{"formula": "MoP2O8", "sg": "P21212", "xc": "r²SCAN+rVV10 shifted to the HSE06 gap", "refractive index at 589 nm for light polarized along a": 1.85, "refractive index along the b axis at 589 nm": 1.83, "c-axis refractive index at 589 nm": 1.83}